When an In atom (bonded to 5 O at 2.04 to 2.19 Å) in amorphous In2O3 (no defects, quench #7) is calculated with r²SCAN with semicore states (remark: such values missed their lab check, which had only other elements; a learned potential made the glass), the ¹¹⁵In NMR quadrupolar coupling parameter C_Q is -184 MHz.
We ran LAK on r²SCAN geometries on an In atom (bonded to 5 O and 1 H; to 6 O without the defect; 2.12 Å from the defect) at an O vacancy holding one H (charge +1; as H on metal; the missing O was bonded to 4 In; nearest metals In at 2.0 Å, In at 2.2 Å, In at 2.3 Å, In at 2.6 Å and In at 3.6 Å) in amorphous In-Ga mixed oxide with a molar In-to-Ga ratio of 2:1 (remark: such values missed their lab check, which had only other elements; a learned potential made the glass; the sign means little, as η is near 1) and found that its ¹¹⁵In NMR quadrupolar coupling parameter C_Q is -206 MHz.
When an In atom (bonded to 5 O; 3.76 Å from the defect) at an O vacancy (charge 0; the missing O was bonded to 4 In; nearest metals In at 1.9 Å, In at 2.3 Å, In at 2.5 Å, In at 2.7 Å and Zn at 3.1 Å) in amorphous In-Zn mixed oxide with a molar In-to-Zn ratio of 5:1 is calculated with r2SCAN meta-GGA (remark: such values missed their lab check, which had only other elements; a learned potential made the glass; it may ionize in a larger cell), the ¹¹⁵In NMR quadrupolar coupling parameter C_Q is -116 MHz and the electric field gradient asymmetry parameter is 0.30.
When an In atom (bonded to 5 O; 3.01 Å from the defect) at an O vacancy with one H 2.3 Å away (charge -1; as H on metal; the missing O was bonded to 3 In and 1 Ga; the metals nearest to the vacant site are In at 1.9 Å, In at 1.9 Å, Ga at 2.1 Å, In at 2.6 Å and Ga at 3.6 Å) in amorphous InGaZnO4 is calculated with r2SCAN meta-GGA (remark: such values missed their lab check, which had only other elements; a learned potential made the glass; it may ionize in a larger cell; metals trap two of the electrons, and in HSE06 such forms are almost never as stable as charge +1), the ¹¹⁵In NMR quadrupolar coupling parameter C_Q is -180 MHz and the electric field gradient asymmetry parameter is 0.70.
We ran r2SCAN meta-GGA on an In atom (bonded to 6 O; 3.98 Å from the defect) at an O vacancy holding one H (charge -1; as H on metal; the missing O was bonded to 2 In and 1 Ga; nearest metals In at 1.9 Å, Ga at 1.9 Å, In at 2.4 Å, Zn at 2.6 Å and Zn at 3.3 Å) in amorphous phase of In-Ga-Zn-O with 2:1:3 cation stoichiometry (remark: such values missed their lab check, which had only other elements; a learned potential made the glass; it may ionize in a larger cell; metals trap two of the electrons, and in HSE06 such forms are almost never as stable as charge +1; the sign means little, as η is near 1) and found that its ¹¹⁵In NMR quadrupolar coupling parameter C_Q is -326 MHz and its electric field gradient asymmetry parameter is 0.98.
When an In atom (bonded to 5 O; to 4 O without the defect; 3.17 Å from the defect) at an O vacancy (charge +2; the missing O was bonded to 2 In and 1 Zn; nearest metals In at 2.1 Å, Zn at 2.4 Å, In at 3.0 Å, Zn at 3.0 Å and In at 3.2 Å) in amorphous In-Zn mixed oxide with a molar In-to-Zn ratio of 2:1 is calculated with r2SCAN meta-GGA (remark: such values missed their lab check, which had only other elements; a learned potential made the glass; includes a lasting rearrangement of the glass), the ¹¹⁵In NMR quadrupolar coupling parameter C_Q is -281 MHz and the electric field gradient asymmetry parameter is 0.82.
We ran r2SCAN meta-GGA on an In atom (bonded to 5 O; 3.49 Å from the defect) at an O vacancy with one H 3.9 Å away (charge -1; as H on metal; the missing O was bonded to 2 In and 1 Zn; the metals nearest to the vacant site are Ga at 1.1 Å, Zn at 1.8 Å, Zn at 2.0 Å, In at 3.3 Å and Zn at 3.4 Å) in amorphous In-Ga-Zn oxide (In:Ga:Zn = 3:1:1) (remark: such values missed their lab check, which had only other elements; a learned potential made the glass; it may ionize in a larger cell; metals trap two of the electrons, and in HSE06 such forms are almost never as stable as charge +1) and found that its ¹¹⁵In NMR quadrupolar coupling parameter C_Q is 142 MHz and its electric field gradient asymmetry parameter is 0.36.
When an In atom (bonded to 5 O and 1 H; to 6 O without the defect; 2.23 Å from the defect) at an O vacancy holding one H (charge +1; as H on metal; the missing O was bonded to 2 In, 1 Ga and 1 Zn; nearest metals Ga at 2.1 Å, In at 2.2 Å, Zn at 2.3 Å, In at 2.9 Å and Ga at 3.5 Å) in amorphous phase of In-Ga-Zn-O with 2:3:1 cation stoichiometry is calculated with r2SCAN meta-GGA (remark: such values missed their lab check, which had only other elements; a learned potential made the glass; the sign means little, as η is near 1), the ¹¹⁵In NMR quadrupolar coupling parameter C_Q is -221 MHz and the electric field gradient asymmetry parameter is 0.95.
When an In atom (bonded to 5 O at 2.08 to 2.19 Å) in amorphous In-Ga mixed oxide with a molar In-to-Ga ratio of 3:1 (no defects, quench #5) is calculated with LAK on r²SCAN geometries (remark: such values missed their lab check, which had only other elements; a learned potential made the glass), the ¹¹⁵In NMR quadrupolar coupling parameter C_Q is 211 MHz.
We ran HSE06 on r²SCAN geometries on an In atom (with a share of the trapped electrons; neighbours O at 2.09, 2.15, 2.16 and 2.45 Å; nearest metal Ga at 2.54 Å; 2.69 Å from the defect) at an O vacancy holding one H (charge -1; as H on metal; the missing O was bonded to 3 In and 1 Ga; nearest metals Ga at 1.8 Å, In at 2.2 Å, In at 2.4 Å, In at 2.7 Å and Ga at 2.8 Å) in amorphous In-Ga mixed oxide with a molar In-to-Ga ratio of 1:2 (remark: such values missed their lab check, which had only other elements; a learned potential made the glass; metals trap two of the electrons, and in HSE06 such forms are almost never as stable as charge +1; includes a lasting rearrangement of the glass) and found that its ¹¹⁵In NMR quadrupolar coupling parameter C_Q is -517 MHz and its electric field gradient asymmetry parameter is 0.23.
When an In atom (with a share of the trapped electrons; neighbours O at 2.18, 2.23, 2.25 and 2.60 Å; nearest metal In at 3.07 Å; 1.58 Å from the defect) at an O vacancy with one H 2.2 Å away (charge -1; as H on metal; the missing O was bonded to 2 In and 1 Zn; the metals nearest to the vacant site are In at 1.6 Å, In at 1.8 Å, Zn at 2.3 Å, In at 3.2 Å and In at 3.3 Å) in amorphous In-Zn oxide (In:Zn = 1:1) is calculated with LAK on r²SCAN geometries (remark: such values missed their lab check, which had only other elements; a learned potential made the glass; the structure isn't a minimum in HSE06; it may ionize in a larger cell; metals trap two of the electrons, and in HSE06 such forms are almost never as stable as charge +1), the ¹¹⁵In NMR quadrupolar coupling parameter C_Q is -271 MHz and the electric field gradient asymmetry parameter is 0.54.
We ran r2SCAN meta-GGA on an In atom (with a share of the trapped electrons; neighbours O at 2.14, 2.24, 2.24, 2.32 and 2.35 Å; nearest metal In at 2.93 Å; 2.67 Å from the defect) at interstitial H (charge -1; as a hydroxyl; nearest metals In at 2.5 Å, In at 2.7 Å, In at 2.8 Å, Ga at 2.8 Å and Ga at 2.9 Å) in amorphous phase of In-Ga-Zn-O with 10:1:1 cation stoichiometry (remark: such values missed their lab check, which had only other elements; a learned potential made the glass; it may ionize in a larger cell; metals trap two of the electrons, and in HSE06 such forms are almost never as stable as charge +1) and found that its ¹¹⁵In NMR quadrupolar coupling parameter C_Q is -179 MHz and its electric field gradient asymmetry parameter is 0.56.